PBEsol+D3(BJ) gives C6H2Cl4 [P21/c] (remark: doubtful: it includes the strain energy of another functional's geometry) a formation energy of -0.1 eV per atom.
RS-DDH predicts that BiGaO<sub>2</sub>S [P4mm, tetragonal] has a computed band gap of 2.3 eV.